[PBEsol on r²SCAN geometries] initially clean Si(100)-p(2×2) (asymmetric dimers) with 16.9 F/nm² added, recoil ejection of F from the surface, kick along the outward normal to the F atom, which has 1 F-Si bond to the surface and is outermost, 1.18 nm² cell at 0 K (remark: the same calculation in r2SCAN missed its lab check on differences between elements' cohesive energies): E_removal (neutral F to infinite separation, unrelaxed) = 6.92 eV
[PBEsol on r²SCAN geometries] aminated monoclinic HfO2(001), with 3.8 bridging NH2 and 3.8 bridging OH per nm², recoil ejection of H from the surface, kick along the outward normal to the H atom, which has 1 H-O bond to the surface and lies 1.39 Å below the highest atom, 1.06 nm² cell at 0 K (remark: not checked against measurements): E_removal (neutral H to infinite separation, unrelaxed) = 5.33 eV
[PBEsol on r²SCAN geometries] rearranged form of amorphous Al2O3 with OH, then modified (added HF: 0.9 per nm²), recoil ejection of F from the surface, kick along the outward normal to the F atom, which has 1 F-Al bond to the surface and lies 0.72 Å below the highest atom, 1.11 nm² cell at 0 K (remark: not checked against measurements; a learned potential made the glass): E_removal (neutral F to infinite separation, unrelaxed) = 7.37 eV
[RPBE on r²SCAN geometries] OH-terminated a-InGaZnO4, reconstructed, then dosed with HF at 3.4 nm⁻², recoil ejection of Zn from the surface, kick along the outward normal to the Zn atom, which has 3 Zn-O and 1 Zn-F bonds to the surface and lies 1.29 Å below the highest atom, 1.16 nm² cell at 0 K (remark: not checked against measurements; a learned potential made the glass): E_removal (neutral Zn to infinite separation, unrelaxed) = 6.85 eV